HSE12s run on Sr₂AgAl(010) slab (P2₁/m, #11), 4.7 Å thin film (remark: doubtful: it includes the strain energy of another functional's geometry) finished: surface energy = 0.57 J/m2